First-principles data

ωB97X-D3(BJ) gives gaseous InCl2(hfac)⁻ (doublet, anion of: dichloro(hexafluoroacetylacetonato)indium) a charge on the In atom from Hirshfeld population analysis (HPA) of 0.66 e, a Hirshfeld charge per Cl atom of -0.33 e, a Hirshfeld charge on the hfac ligand of -0.99 e, a Hirshfeld spin density on In of 0.01, a Hirshfeld spin density on each chlorine atom of 0.00 and a Hirshfeld spin population of the hexafluoroacetylacetonate ligand of 0.99.